r²SCAN+rVV10 run on C17H13NO3 [P-1] finished: enthalpy of formation = -0.17 eV atom⁻¹
DFT (r2SCAN) run on Sc2Mg2AuCd3 [P-4m2] finished: enthalpy of formation = -0.41 eV atom⁻¹